DFT results

In3AlP2Sb2 (P3m1), +0.5% biaxial strain in the (10-10) plane by r²SCAN → volume 29.0 Å³/atom
monoclinic Fe4Ni5Pt (C2/m) by EAM (force field) (remark: without LO-TO splitting) → highest zone-center phonon 299 cm-1
Mn2Mo3Pt2Ni3 (P4/mmm), on the lattice of Mn2Fe3Pt2Ni3 by GGA-PBEsol → mean distance to the nearest neighbour 2.496 Å, mean distance from the Mo site to its 12 nearest neighbours 2.610 Å
Mg2MnBr6 (R-3) by r²SCAN+rVV10 (remark: doubtful) → hole mass (harmonic mean over directions) 3.185 m_e